Relaxed structures from a DFT study of the reaction O-SiHCl(OH)* + H2O → O-SiH(OH)2* + HCl (co-reactant's ligand exchange; following O-H* + SiHCl3 → O-SiHCl2* + HCl and then O-SiHCl2* + H2O → O-SiHCl(OH)* + HCl; the grafted Si is bonded to one O of the surface) on α-cristobalite SiO2(101) with 4.9 single silanols per nm²

They can include metastable forms, forms that only their symmetry keeps from distorting, and reference structures, such as a clean host or a free molecule. Many lattices were held, and may come from another functional. Learned potentials proposed many of the starting structures, and made any amorphous part.

A slab (1 Cl, 19 H, 66 O and 33 Si atoms), relaxed in r2SCAN+rVV10 with the first 40 atoms held:
119
Lattice="12.8567 0 0 -2.0524 12.6918 0 0 0 25" pbc="T T F"
H 7.08 2.814 6
H 3.353 5.987 6
H -0.375 9.16 6
H 8.755 12.333 6
H 1.73 0.184 6.474
H 10.859 3.357 6.474
H 7.132 6.53 6.474
H 3.405 9.703 6.474
O 5.86 1.102 7.332
O 2.133 4.275 7.332
O 11.262 7.448 7.332
O 7.535 10.621 7.332
Si 6.589 2.542 7.355
Si 2.862 5.715 7.355
Si -0.866 8.888 7.355
Si 8.264 12.061 7.355
Si 2.254 0.294 7.843
O 9.266 0.518 7.774
Si 11.383 3.467 7.843
O 5.539 3.691 7.774
Si 7.656 6.64 7.843
O 1.812 6.864 7.774
Si 3.929 9.813 7.843
O 10.942 10.037 7.774
O 0 2.816 7.898
O 9.129 5.989 7.898
O 5.402 9.162 7.898
O 1.675 12.335 7.898
Si 5.232 0.017 8.345
O 2.383 1.84 8.29
Si 1.505 3.19 8.345
O 11.512 5.013 8.29
Si 10.634 6.363 8.345
O 7.785 8.186 8.29
Si 6.907 9.536 8.345
O 4.058 11.358 8.29
O 7.806 2.577 8.414
O 4.078 5.75 8.414
O 0.351 8.923 8.414
O 9.48 12.096 8.414
Si 9.108 1.722 8.844
Si 10.773 11.237 8.849
O 10.409 2.676 8.864
Si 5.381 4.894 8.85
O 6.679 5.854 8.864
Si 1.649 8.065 8.852
O 2.955 9.019 8.869
O -0.772 12.184 8.869
O 1.555 3.811 9.833
O 10.69 7.024 9.813
O 6.916 10.17 9.832
O 5.251 0.603 9.855
O 8.909 1.148 10.335
O 1.443 7.483 10.346
O 10.509 10.651 10.33
O 5.218 4.321 10.351
O 9.243 5.333 11.182
Si 4.623 0.394 11.329
O 0.156 2.12 11.27
Si 0.924 3.542 11.293
Si 10.028 6.746 11.251
O 5.466 8.547 11.297
Si 6.288 9.945 11.297
O 1.758 11.685 11.367
O -0.116 4.738 11.616
O 8.997 7.936 11.601
O 3.643 1.63 11.66
O 5.306 11.169 11.673
Si 9.474 1.375 11.835
Si 11.06 10.813 11.841
Si 5.729 4.54 11.873
Si 1.934 7.658 11.877
O -0.33 10.147 11.927
O 10.923 0.701 12.004
O 7.203 3.926 12.107
O 3.412 7.039 12.076
O 9.618 2.94 12.205
O 5.838 6.115 12.241
Si 8.755 4.297 12.335
O 2.06 9.218 12.292
O -1.63 12.361 12.262
O 5.799 0.407 12.449
Si 12.459 1.064 12.376
O 2.086 3.589 12.417
O 11.183 6.738 12.382
Si 4.94 7.447 12.363
O 7.468 9.928 12.401
Si 1.163 10.563 12.372
O 8.419 0.66 12.823
Si 3.426 2.767 12.803
O 4.692 3.778 12.84
Si -0.363 5.862 12.752
O 0.907 6.864 12.842
Si 8.774 9.046 12.758
O 10.055 10.033 12.848
Si 5.127 12.329 12.787
O -0.223 1.71 13.843
O 8.987 4.991 13.793
O 5.042 8.072 13.879
O 1.166 11.126 13.9
H 9.891 4.934 14.138
O -0.73 5.15 14.17
H 5.94 8.159 14.231
O 8.429 8.315 14.172
O 3.172 2.121 14.261
H 8.743 7.408 14.282
O 5.056 11.679 14.263
H -0.321 4.295 14.358
H 0.312 1.16 14.472
H 1.786 10.659 14.494
H 3.878 1.623 14.687
H 3.728 9.182 14.763
H -0.123 12.3 14.821
O 3.297 9.922 15.234
O -0.854 12.673 15.346
Si 4.295 11.168 15.581
H -1.384 11.908 15.592
Cl 3.071 12.638 16.31
H 5.287 10.83 16.605

A slab (1 Cl, 19 H, 66 O and 33 Si atoms), relaxed in r2SCAN+rVV10 with the first 40 atoms held:
119
Lattice="12.8567 0 0 -2.0524 12.6918 0 0 0 25" pbc="T T F"
H 7.08 2.814 6
H 3.353 5.987 6
H -0.375 9.16 6
H 8.755 12.333 6
H 1.73 0.184 6.474
H 10.859 3.357 6.474
H 7.132 6.53 6.474
H 3.405 9.703 6.474
O 5.86 1.102 7.332
O 2.133 4.275 7.332
O 11.262 7.448 7.332
O 7.535 10.621 7.332
Si 6.589 2.542 7.355
Si 2.862 5.715 7.355
Si -0.866 8.888 7.355
Si 8.264 12.061 7.355
Si 2.254 0.294 7.843
O 9.266 0.518 7.774
Si 11.383 3.467 7.843
O 5.539 3.691 7.774
Si 7.656 6.64 7.843
O 1.812 6.864 7.774
Si 3.929 9.813 7.843
O 10.942 10.037 7.774
O 0 2.816 7.898
O 9.129 5.989 7.898
O 5.402 9.162 7.898
O 1.675 12.335 7.898
Si 5.232 0.017 8.345
O 2.383 1.84 8.29
Si 1.505 3.19 8.345
O 11.512 5.013 8.29
Si 10.634 6.363 8.345
O 7.785 8.186 8.29
Si 6.907 9.536 8.345
O 4.058 11.358 8.29
O 7.806 2.577 8.414
O 4.078 5.75 8.414
O 0.351 8.923 8.414
O 9.48 12.096 8.414
Si 9.109 1.722 8.849
Si 5.372 4.891 8.848
Si 1.652 8.066 8.847
O 10.409 2.68 8.864
O 6.68 5.842 8.869
O 2.956 9.021 8.87
Si 10.777 11.239 8.851
O -0.772 12.188 8.867
O 5.278 0.627 9.841
O 1.553 3.846 9.819
O 10.66 6.972 9.842
O 6.926 10.165 9.834
O 8.956 1.141 10.345
O 5.111 4.308 10.329
O 1.463 7.473 10.338
O 10.546 10.67 10.343
O 0.189 2.109 11.211
Si 4.655 0.364 11.305
Si 0.935 3.542 11.271
Si 10.047 6.749 11.316
O 5.581 8.475 11.312
Si 6.333 9.911 11.311
O 1.812 11.647 11.284
O 9.247 5.352 11.371
O 3.634 1.564 11.657
O -0.116 4.71 11.656
O 9.064 7.972 11.673
O 5.301 11.095 11.693
Si 5.704 4.451 11.828
Si 2.004 7.656 11.85
Si -1.733 10.838 11.847
Si 9.483 1.37 11.861
O 7.165 3.777 11.87
O -0.271 10.164 11.933
O 3.477 7.023 12.031
O 10.953 0.742 12.083
O 5.862 6.011 12.239
O 9.586 2.928 12.256
O 2.124 9.209 12.267
Si 1.239 10.564 12.346
O -1.573 12.395 12.255
O 5.823 0.377 12.43
Si 12.503 1.083 12.351
O 2.105 3.576 12.385
Si 8.633 4.234 12.377
O 11.251 6.753 12.407
Si 5.014 7.375 12.357
O 7.516 9.952 12.407
O 8.441 0.593 12.814
Si 3.414 2.709 12.78
O 4.701 3.686 12.843
Si -0.289 5.883 12.751
O 0.988 6.862 12.826
Si 8.833 9.106 12.812
Si 5.136 12.279 12.787
O 10.119 10.086 12.864
O -0.144 1.79 13.809
O 1.325 11.185 13.838
O 8.475 4.747 13.889
O 5.108 7.981 13.881
H 0.754 1.735 14.169
O 3.041 2.049 14.219
O -0.537 5.226 14.234
H 6.003 8.043 14.246
H -0.466 4.264 14.295
O 8.495 8.452 14.253
O 5.047 11.652 14.269
H 9.094 5.326 14.371
H 3.561 1.299 14.531
H 1.84 10.656 14.471
H 9.133 7.826 14.64
H 3.809 9.104 14.788
H 10.976 6.047 15.062
O 10.105 6.415 15.329
O 3.37 9.83 15.274
Si 4.336 11.103 15.6
H 10.035 6.283 16.279
Cl 3.098 12.539 16.374
H 5.365 10.792 16.597

A slab (1 Cl, 17 H, 65 O and 33 Si atoms), relaxed in r2SCAN+rVV10 with the first 40 atoms held:
116
Lattice="12.8567 0 0 -2.0524 12.6918 0 0 0 25" pbc="T T F"
H 7.08 2.814 6
H 3.353 5.987 6
H -0.375 9.16 6
H 8.755 12.333 6
H 1.73 0.184 6.474
H 10.859 3.357 6.474
H 7.132 6.53 6.474
H 3.405 9.703 6.474
O 5.86 1.102 7.332
O 2.133 4.275 7.332
O 11.262 7.448 7.332
O 7.535 10.621 7.332
Si 6.589 2.542 7.355
Si 2.862 5.715 7.355
Si -0.866 8.888 7.355
Si 8.264 12.061 7.355
Si 2.254 0.294 7.843
O 9.266 0.518 7.774
Si 11.383 3.467 7.843
O 5.539 3.691 7.774
Si 7.656 6.64 7.843
O 1.812 6.864 7.774
Si 3.929 9.813 7.843
O 10.942 10.037 7.774
O 0 2.816 7.898
O 9.129 5.989 7.898
O 5.402 9.162 7.898
O 1.675 12.335 7.898
Si 5.232 0.017 8.345
O 2.383 1.84 8.29
Si 1.505 3.19 8.345
O 11.512 5.013 8.29
Si 10.634 6.363 8.345
O 7.785 8.186 8.29
Si 6.907 9.536 8.345
O 4.058 11.358 8.29
O 7.806 2.577 8.414
O 4.078 5.75 8.414
O 0.351 8.923 8.414
O 9.48 12.096 8.414
Si 9.111 1.723 8.846
O 10.41 2.68 8.866
Si 5.379 4.893 8.854
O 6.68 5.85 8.866
Si 1.649 8.065 8.851
O 2.955 9.018 8.869
Si 10.775 11.237 8.851
O -0.773 12.187 8.868
O 5.258 0.618 9.847
O 1.544 3.833 9.823
O 10.675 7.02 9.815
O 6.907 10.161 9.835
O 8.945 1.149 10.344
O 1.438 7.48 10.344
O 10.523 10.664 10.339
O 5.198 4.321 10.355
O 0.152 2.112 11.226
O 9.197 5.349 11.186
Si 9.996 6.756 11.247
Si 4.61 0.377 11.306
Si 0.893 3.552 11.268
O 5.468 8.533 11.317
Si 6.276 9.941 11.3
O 1.756 11.663 11.302
O 3.608 1.6 11.639
O -0.159 4.731 11.61
O 8.976 7.956 11.591
O 5.287 11.166 11.66
Si 9.456 1.395 11.86
Si 5.687 4.521 11.888
Si 1.917 7.658 11.878
Si 11.063 10.824 11.857
O -0.327 10.167 11.962
O 10.914 0.757 12.115
O 7.165 3.916 12.121
O 3.393 7.036 12.089
O 9.582 2.963 12.218
Si 8.71 4.315 12.342
O 5.794 6.09 12.272
O 2.048 9.213 12.295
O -1.641 12.379 12.272
O 5.771 0.398 12.44
Si 12.47 1.087 12.371
O 2.054 3.593 12.394
O 11.151 6.742 12.379
Si 4.921 7.441 12.382
O 7.456 9.95 12.403
Si 1.181 10.581 12.368
Si -0.395 5.866 12.743
O 8.385 0.665 12.815
Si 3.375 2.736 12.772
O 4.65 3.731 12.843
O 0.882 6.856 12.829
Si 8.76 9.063 12.756
O 10.045 10.04 12.843
Si 5.101 12.322 12.779
O -0.158 1.784 13.826
O 8.939 5.015 13.798
O 5.028 8.066 13.896
O 1.271 11.219 13.851
H 9.845 4.968 14.139
H 0.739 1.719 14.188
O 3.015 2.061 14.206
O -0.763 5.158 14.163
H 5.929 8.164 14.238
O 8.405 8.325 14.163
O 5.035 11.662 14.247
H -0.383 4.287 14.335
H 8.73 7.424 14.282
H 3.546 1.318 14.52
H 1.79 10.702 14.492
H 3.731 9.177 14.815
O 3.309 9.916 15.296
Si 4.303 11.175 15.594
Cl 3.101 12.666 16.314
H 5.321 10.869 16.602

A slab (18 H, 66 O and 33 Si atoms), relaxed in r2SCAN+rVV10 with the first 40 atoms held:
117
Lattice="12.8567 0 0 -2.0524 12.6918 0 0 0 25" pbc="T T F"
H 7.08 2.814 6
H 3.353 5.987 6
H -0.375 9.16 6
H 8.755 12.333 6
H 1.73 0.184 6.474
H 10.859 3.357 6.474
H 7.132 6.53 6.474
H 3.405 9.703 6.474
O 5.86 1.102 7.332
O 2.133 4.275 7.332
O 11.262 7.448 7.332
O 7.535 10.621 7.332
Si 6.589 2.542 7.355
Si 2.862 5.715 7.355
Si -0.866 8.888 7.355
Si 8.264 12.061 7.355
Si 2.254 0.294 7.843
O 9.266 0.518 7.774
Si 11.383 3.467 7.843
O 5.539 3.691 7.774
Si 7.656 6.64 7.843
O 1.812 6.864 7.774
Si 3.929 9.813 7.843
O 10.942 10.037 7.774
O 0 2.816 7.898
O 9.129 5.989 7.898
O 5.402 9.162 7.898
O 1.675 12.335 7.898
Si 5.232 0.017 8.345
O 2.383 1.84 8.29
Si 1.505 3.19 8.345
O 11.512 5.013 8.29
Si 10.634 6.363 8.345
O 7.785 8.186 8.29
Si 6.907 9.536 8.345
O 4.058 11.358 8.29
O 7.806 2.577 8.414
O 4.078 5.75 8.414
O 0.351 8.923 8.414
O 9.48 12.096 8.414
Si 9.11 1.722 8.846
Si 1.644 8.065 8.847
O 10.409 2.68 8.863
Si 5.378 4.89 8.856
O 6.677 5.851 8.866
O 2.958 9.01 8.872
Si 10.781 11.239 8.85
O -0.772 12.192 8.866
O 5.288 0.631 9.837
O 1.563 3.848 9.814
O 10.657 7.025 9.818
O 6.886 10.127 9.852
O 8.957 1.138 10.341
O 5.204 4.292 10.349
O 1.361 7.498 10.331
O 10.577 10.668 10.347
O 0.185 2.106 11.19
O 9.216 5.358 11.217
Si 4.671 0.35 11.299
Si 0.925 3.544 11.257
Si 10.027 6.756 11.275
O 1.893 11.596 11.281
Si 6.328 9.93 11.354
O 5.562 8.512 11.484
O 3.606 1.519 11.634
O -0.135 4.706 11.617
O 9.024 7.951 11.688
O 5.324 11.139 11.733
Si 9.495 1.388 11.848
O 3.416 6.954 11.84
Si 1.943 7.611 11.833
Si -1.7 10.849 11.85
Si 5.706 4.466 11.882
O -0.232 10.201 11.972
O 10.956 0.745 12.086
O 7.193 3.874 12.095
O 9.627 2.958 12.196
Si 12.507 1.093 12.344
Si 8.73 4.293 12.344
O 5.797 6.027 12.287
O 2.108 9.149 12.317
O -1.568 12.406 12.259
O 5.834 0.423 12.425
O 2.094 3.565 12.373
O 11.213 6.736 12.374
Si 4.88 7.352 12.39
O 7.564 10.021 12.395
Si 1.294 10.551 12.373
Si -0.349 5.843 12.75
O 8.445 0.66 12.826
Si 3.391 2.673 12.752
O 4.682 3.644 12.831
O 0.951 6.804 12.829
Si 8.851 9.124 12.789
Si 5.145 12.335 12.815
O 10.153 10.074 12.852
O -0.135 1.805 13.797
O 8.933 4.96 13.817
O 1.427 11.222 13.842
O 4.673 7.808 13.928
H 0.769 1.762 14.146
O 3.013 1.977 14.178
H 9.838 4.933 14.162
O -0.72 5.135 14.169
H 3.381 1.1 14.344
H -0.385 4.241 14.312
O 8.527 8.527 14.269
O 5.034 11.769 14.315
H 8.713 7.597 14.438
H 5.388 8.227 14.45
H 2.032 10.769 14.464
H 3.495 9.057 14.779
H 6.911 9.665 15.239
O 3.404 9.887 15.284
O 5.981 9.523 15.454
Si 4.82 10.683 15.49
H 4.777 11.397 16.767

A slab (18 H, 66 O and 33 Si atoms), relaxed in r2SCAN+rVV10 with the first 40 atoms held:
117
Lattice="12.8567 0 0 -2.0524 12.6918 0 0 0 25" pbc="T T F"
H 7.08 2.814 6
H 3.353 5.987 6
H -0.375 9.16 6
H 8.755 12.333 6
H 1.73 0.184 6.474
H 10.859 3.357 6.474
H 7.132 6.53 6.474
H 3.405 9.703 6.474
O 5.86 1.102 7.332
O 2.133 4.275 7.332
O 11.262 7.448 7.332
O 7.535 10.621 7.332
Si 6.589 2.542 7.355
Si 2.862 5.715 7.355
Si -0.866 8.888 7.355
Si 8.264 12.061 7.355
Si 2.254 0.294 7.843
O 9.266 0.518 7.774
Si 11.383 3.467 7.843
O 5.539 3.691 7.774
Si 7.656 6.64 7.843
O 1.812 6.864 7.774
Si 3.929 9.813 7.843
O 10.942 10.037 7.774
O 0 2.816 7.898
O 9.129 5.989 7.898
O 5.402 9.162 7.898
O 1.675 12.335 7.898
Si 5.232 0.017 8.345
O 2.383 1.84 8.29
Si 1.505 3.19 8.345
O 11.512 5.013 8.29
Si 10.634 6.363 8.345
O 7.785 8.186 8.29
Si 6.907 9.536 8.345
O 4.058 11.358 8.29
O 7.806 2.577 8.414
O 4.078 5.75 8.414
O 0.351 8.923 8.414
O 9.48 12.096 8.414
Si 9.11 1.722 8.846
Si 10.773 11.237 8.85
O 10.409 2.68 8.864
Si 5.379 4.893 8.855
O 6.68 5.85 8.865
Si 1.648 8.065 8.853
O 2.955 9.017 8.869
O -0.773 12.185 8.868
O 5.265 0.622 9.843
O 1.554 3.823 9.829
O 10.68 7.019 9.815
O 6.905 10.159 9.836
O 8.951 1.148 10.345
O 1.434 7.485 10.346
O 10.497 10.662 10.332
O 5.199 4.33 10.361
O 0.165 2.097 11.228
O 9.202 5.343 11.181
Si 10.003 6.749 11.247
Si 4.618 0.368 11.299
Si 0.91 3.535 11.277
O 5.481 8.526 11.325
Si 6.285 9.935 11.307
O 1.774 11.648 11.284
O 3.608 1.584 11.63
O -0.141 4.715 11.618
O 8.983 7.945 11.596
O 5.298 11.157 11.677
Si 11.062 10.81 11.841
Si 9.463 1.393 11.862
Si 5.686 4.525 11.896
Si 1.916 7.66 11.881
O -0.327 10.149 11.894
O 10.92 0.756 12.119
O 7.167 3.924 12.125
O 3.393 7.039 12.08
O 9.584 2.961 12.222
Si 8.714 4.315 12.34
O 5.784 6.09 12.301
O 2.041 9.213 12.308
Si 1.164 10.577 12.343
O -1.635 12.362 12.264
O 5.779 0.397 12.429
Si 12.48 1.072 12.37
O 2.063 3.562 12.413
O 11.159 6.724 12.377
Si 4.915 7.448 12.397
O 7.472 9.945 12.403
Si -0.385 5.853 12.745
O 8.393 0.662 12.818
Si 3.391 2.707 12.779
O 4.655 3.717 12.844
O 0.886 6.85 12.832
Si 8.771 9.053 12.761
O 10.061 10.026 12.844
Si 5.106 12.322 12.786
O -0.138 1.758 13.83
O 8.946 5.019 13.795
O 1.179 11.236 13.816
O 4.991 8.094 13.902
H 9.855 4.975 14.132
H 0.76 1.679 14.184
O 3.076 2.008 14.212
O -0.75 5.141 14.166
O 8.424 8.317 14.169
H -0.387 4.261 14.32
H 8.715 7.402 14.27
H 5.884 8.228 14.25
O 5.016 11.686 14.264
H 3.589 1.229 14.474
H 1.701 10.761 14.488
H 3.654 9.361 14.85
O 3.208 10.081 15.329
Si 4.085 11.441 15.562
O 2.986 12.645 15.744
H 5.162 0.54 16.494
H 4.951 11.354 16.747

A slab (18 H, 66 O and 33 Si atoms), relaxed in r2SCAN+rVV10 with the first 40 atoms held:
117
Lattice="12.8567 0 0 -2.0524 12.6918 0 0 0 25" pbc="T T F"
H 7.08 2.814 6
H 3.353 5.987 6
H -0.375 9.16 6
H 8.755 12.333 6
H 1.73 0.184 6.474
H 10.859 3.357 6.474
H 7.132 6.53 6.474
H 3.405 9.703 6.474
O 5.86 1.102 7.332
O 2.133 4.275 7.332
O 11.262 7.448 7.332
O 7.535 10.621 7.332
Si 6.589 2.542 7.355
Si 2.862 5.715 7.355
Si -0.866 8.888 7.355
Si 8.264 12.061 7.355
Si 2.254 0.294 7.843
O 9.266 0.518 7.774
Si 11.383 3.467 7.843
O 5.539 3.691 7.774
Si 7.656 6.64 7.843
O 1.812 6.864 7.774
Si 3.929 9.813 7.843
O 10.942 10.037 7.774
O 0 2.816 7.898
O 9.129 5.989 7.898
O 5.402 9.162 7.898
O 1.675 12.335 7.898
Si 5.232 0.017 8.345
O 2.383 1.84 8.29
Si 1.505 3.19 8.345
O 11.512 5.013 8.29
Si 10.634 6.363 8.345
O 7.785 8.186 8.29
Si 6.907 9.536 8.345
O 4.058 11.358 8.29
O 7.806 2.577 8.414
O 4.078 5.75 8.414
O 0.351 8.923 8.414
O 9.48 12.096 8.414
Si 9.11 1.723 8.846
Si 10.779 11.238 8.848
O 10.41 2.678 8.865
Si 5.378 4.893 8.859
O 6.68 5.849 8.865
Si 1.643 8.063 8.85
O 2.954 9.014 8.87
O -0.772 12.19 8.867
O 5.284 0.624 9.844
O 1.549 3.838 9.819
O 10.671 7.026 9.814
O 6.912 10.13 9.847
O 1.369 7.491 10.333
O 10.553 10.667 10.34
O 8.952 1.152 10.35
O 5.2 4.319 10.36
O 0.154 2.115 11.212
O 9.218 5.352 11.197
Si 4.661 0.364 11.308
Si 0.904 3.55 11.263
Si 10.02 6.757 11.258
Si 6.314 9.924 11.332
O 1.841 11.631 11.294
O 5.524 8.524 11.435
O 3.625 1.557 11.644
O -0.149 4.719 11.618
O 9.005 7.954 11.636
O 5.332 11.165 11.659
Si 1.938 7.617 11.842
Si -1.735 10.842 11.845
Si 9.47 1.4 11.861
Si 5.689 4.52 11.896
O 3.407 6.964 11.88
O -0.269 10.186 11.957
O 10.928 0.759 12.133
O 7.174 3.915 12.109
O 9.586 2.964 12.233
Si 8.713 4.321 12.347
O 5.783 6.073 12.311
O 2.077 9.166 12.298
Si 1.255 10.552 12.348
O -1.599 12.399 12.254
O 5.818 0.393 12.447
Si 12.491 1.093 12.364
O 2.073 3.571 12.38
O 11.19 6.746 12.373
Si 4.867 7.409 12.427
O 7.53 9.986 12.404
Si -0.368 5.859 12.749
O 8.43 0.645 12.843
Si 3.388 2.708 12.76
O 4.665 3.692 12.842
O 0.927 6.823 12.832
Si 8.832 9.099 12.765
O 10.119 10.066 12.845
Si 5.13 12.294 12.801
O -0.141 1.783 13.823
O 8.929 5.027 13.802
O 1.382 11.25 13.816
O 4.684 7.918 13.931
H 0.761 1.736 14.174
O 3.013 2.015 14.188
H 9.833 4.992 14.151
O -0.751 5.159 14.169
O 8.57 8.409 14.224
H 8.636 7.446 14.276
O 5.045 11.627 14.266
H 3.464 1.192 14.407
H -0.373 4.29 14.351
H 5.295 8.497 14.434
H 7.632 12.534 14.545
H 1.575 10.673 14.559
H 7.186 9.177 15.083
O 7.561 11.847 15.216
O 6.307 9.522 15.342
Si 6.108 11.143 15.418
H 5.504 11.464 16.714

A slab (18 H, 66 O and 33 Si atoms), relaxed in r2SCAN+rVV10 with the first 40 atoms held:
117
Lattice="12.8567 0 0 -2.0524 12.6918 0 0 0 25" pbc="T T F"
H 7.08 2.814 6
H 3.353 5.987 6
H -0.375 9.16 6
H 8.755 12.333 6
H 1.73 0.184 6.474
H 10.859 3.357 6.474
H 7.132 6.53 6.474
H 3.405 9.703 6.474
O 5.86 1.102 7.332
O 2.133 4.275 7.332
O 11.262 7.448 7.332
O 7.535 10.621 7.332
Si 6.589 2.542 7.355
Si 2.862 5.715 7.355
Si -0.866 8.888 7.355
Si 8.264 12.061 7.355
Si 2.254 0.294 7.843
O 9.266 0.518 7.774
Si 11.383 3.467 7.843
O 5.539 3.691 7.774
Si 7.656 6.64 7.843
O 1.812 6.864 7.774
Si 3.929 9.813 7.843
O 10.942 10.037 7.774
O 0 2.816 7.898
O 9.129 5.989 7.898
O 5.402 9.162 7.898
O 1.675 12.335 7.898
Si 5.232 0.017 8.345
O 2.383 1.84 8.29
Si 1.505 3.19 8.345
O 11.512 5.013 8.29
Si 10.634 6.363 8.345
O 7.785 8.186 8.29
Si 6.907 9.536 8.345
O 4.058 11.358 8.29
O 7.806 2.577 8.414
O 4.078 5.75 8.414
O 0.351 8.923 8.414
O 9.48 12.096 8.414
Si 9.11 1.721 8.848
Si 1.65 8.063 8.849
Si 10.773 11.237 8.848
O 10.41 2.678 8.864
Si 5.381 4.895 8.854
O 6.68 5.852 8.864
O 2.952 9.022 8.87
O -0.771 12.183 8.87
O 1.558 3.826 9.829
O 10.686 7.029 9.811
O 6.908 10.176 9.829
O 5.234 0.604 9.851
O 8.948 1.146 10.345
O 1.454 7.449 10.331
O 10.495 10.666 10.332
O 5.215 4.331 10.359
O 0.204 2.098 11.247
O 9.237 5.344 11.185
Si 10.023 6.756 11.249
Si 4.636 0.417 11.338
Si 0.929 3.545 11.285
O 5.481 8.559 11.319
Si 6.295 9.962 11.304
O 1.771 11.712 11.439
O -0.131 4.718 11.629
O 8.997 7.946 11.604
O 3.648 1.65 11.666
O 5.315 11.185 11.686
Si 11.073 10.805 11.834
Si 9.492 1.387 11.853
Si 5.731 4.553 11.882
Si 1.955 7.636 11.857
O -0.316 10.136 11.863
O 10.952 0.743 12.072
O 7.201 3.927 12.11
O 3.434 7.027 12.074
O 9.619 2.956 12.207
O 2.079 9.202 12.232
Si 8.749 4.309 12.339
O 5.852 6.124 12.255
O -1.603 12.353 12.268
O 5.839 0.468 12.417
Si 12.503 1.061 12.368
O 2.082 3.599 12.42
O 11.19 6.747 12.37
Si 4.954 7.459 12.385
O 7.493 9.962 12.388
Si 1.165 10.529 12.359
Si -0.362 5.869 12.746
O 8.448 0.658 12.837
Si 3.428 2.785 12.807
O 0.923 6.851 12.825
Si 8.78 9.062 12.759
O 10.081 10.023 12.845
Si 5.135 12.349 12.799
O 4.691 3.794 12.856
O -0.158 1.728 13.841
O 8.977 5.001 13.797
O 5.044 8.083 13.898
O 1.141 10.962 13.929
H 9.881 4.953 14.143
H 0.719 1.638 14.237
O -0.74 5.189 14.177
H 5.942 8.201 14.241
O 8.409 8.341 14.169
O 3.131 2.13 14.259
H 8.74 7.445 14.309
O 4.993 11.722 14.274
H -0.31 4.356 14.403
H 1.695 10.374 14.487
H 3.839 1.67 14.735
H 3.818 9.346 14.901
H 1.954 12.26 14.869
O 3.272 10.027 15.332
O 2.692 12.6 15.414
Si 3.926 11.531 15.488
H 4.634 11.717 16.755

A slab (18 H, 66 O and 33 Si atoms), relaxed in r2SCAN+rVV10 with the first 40 atoms held:
117
Lattice="12.8567 0 0 -2.0524 12.6918 0 0 0 25" pbc="T T F"
H 7.08 2.814 6
H 3.353 5.987 6
H -0.375 9.16 6
H 8.755 12.333 6
H 1.73 0.184 6.474
H 10.859 3.357 6.474
H 7.132 6.53 6.474
H 3.405 9.703 6.474
O 5.86 1.102 7.332
O 2.133 4.275 7.332
O 11.262 7.448 7.332
O 7.535 10.621 7.332
Si 6.589 2.542 7.355
Si 2.862 5.715 7.355
Si -0.866 8.888 7.355
Si 8.264 12.061 7.355
Si 2.254 0.294 7.843
O 9.266 0.518 7.774
Si 11.383 3.467 7.843
O 5.539 3.691 7.774
Si 7.656 6.64 7.843
O 1.812 6.864 7.774
Si 3.929 9.813 7.843
O 10.942 10.037 7.774
O 0 2.816 7.898
O 9.129 5.989 7.898
O 5.402 9.162 7.898
O 1.675 12.335 7.898
Si 5.232 0.017 8.345
O 2.383 1.84 8.29
Si 1.505 3.19 8.345
O 11.512 5.013 8.29
Si 10.634 6.363 8.345
O 7.785 8.186 8.29
Si 6.907 9.536 8.345
O 4.058 11.358 8.29
O 7.806 2.577 8.414
O 4.078 5.75 8.414
O 0.351 8.923 8.414
O 9.48 12.096 8.414
Si 9.11 1.722 8.848
Si 1.649 8.063 8.849
Si 10.773 11.237 8.849
O 10.41 2.679 8.864
Si 5.381 4.895 8.853
O 6.68 5.852 8.864
O 2.952 9.021 8.869
O -0.771 12.183 8.869
O 1.557 3.826 9.828
O 10.684 7.029 9.81
O 6.907 10.175 9.829
O 5.231 0.602 9.852
O 8.947 1.15 10.347
O 1.453 7.45 10.332
O 10.499 10.669 10.334
O 5.214 4.33 10.358
O 0.195 2.099 11.242
O 9.228 5.348 11.182
Si 10.016 6.759 11.247
Si 4.627 0.418 11.338
Si 0.922 3.546 11.281
O 5.462 8.568 11.313
Si 6.285 9.965 11.301
O 1.757 11.716 11.44
O -0.138 4.72 11.62
O 8.991 7.951 11.599
O 3.644 1.656 11.661
O 5.311 11.195 11.676
Si 11.065 10.81 11.841
Si 9.484 1.394 11.856
Si 5.725 4.559 11.881
Si 1.946 7.637 11.861
O -0.326 10.14 11.885
O 10.944 0.749 12.08
O 7.194 3.934 12.116
O 3.424 7.03 12.085
O 9.613 2.963 12.21
O 5.846 6.132 12.246
O 2.069 9.204 12.234
Si 8.743 4.316 12.34
O -1.614 12.358 12.275
O 5.827 0.466 12.422
Si 12.496 1.068 12.369
O 2.072 3.597 12.42
O 11.181 6.747 12.369
Si 4.946 7.465 12.383
O 7.476 9.957 12.391
Si 1.16 10.534 12.367
Si -0.372 5.866 12.742
O 8.437 0.667 12.837
Si 3.423 2.789 12.804
O 0.911 6.85 12.825
Si 8.769 9.062 12.758
O 10.064 10.03 12.846
Si 5.129 12.352 12.797
O 4.682 3.803 12.854
O -0.159 1.748 13.836
O 8.973 5.014 13.796
O 5.049 8.087 13.896
O 1.153 10.97 13.936
H 9.878 4.966 14.14
H 0.713 1.645 14.24
O -0.746 5.172 14.168
H 5.951 8.204 14.231
O 8.402 8.333 14.166
O 3.132 2.13 14.256
H 8.725 7.432 14.294
O 4.996 11.714 14.267
H -0.345 4.318 14.364
H 1.703 10.377 14.492
H 3.846 1.685 14.736
H 3.826 9.338 14.903
H 1.97 12.265 14.891
O 3.283 10.019 15.338
O 2.712 12.595 15.436
Si 3.942 11.52 15.492
H 4.668 11.7 16.751
